Computed values

Q: What does PET-OMat-S+D3(BJ) (machine-learned potential) give for WMo3S6Se2 (P3m1)?
A: The volume is 18.0 Å³ per atom.

Q: What does DFT (r2SCAN) give for cubic ordered Hf0.25Ti0.75Se2 (P-43m, no. 215)?
A: The volume is 21.8 Å³ per atom.

Q: What does GFN1-xTB (tight binding) give for orthorhombic GaB5N4As2 (Amm2, no. 38)?
A: The volume is 12.4 Å³ per atom.

Q: What does MACE-MPA-0 (machine-learned potential) give for rhombohedral Li4In2GaBi (R-3m, no. 166)?
A: The volume is 20.1 Å³ per atom.